Computed values

crystal, space group, case, functional, computed band gap [eV], experiment
orthorhombic Sb2Se3, Pnma, "-3% (100) biaxial strain, out-of-plane dimension fixed", r²SCAN+D4, 0.88, unstrained Sb2Se3 (Pnma): band gap 1.2 eV (300 K)
Hg4S3Te, Cm, -, rMGGAC, 0.17, -